{"formula": "InGaBAlSb4", "sg": "Pm", "xc": "PET-OMAD-S (machine-learned potential)", "lowest optical phonon at the zone centre (negative if imaginary) [cm⁻¹]": 32.40}
{"formula": "ordered Hg0.5Zn0.5Se", "sg": "Cm", "case": "at 4 GPa", "xc": "PET-OMat-S+D3(BJ) (machine-learned potential)", "volume [Å³ per atom]": 24.2}